Simulation summary

compound  symmetry  theory  Re εr at 633 nm wavelength  imaginary part of the dielectric function at 633 nm
GeP  P-3m1, #164  r2SCAN+rVV10  12  28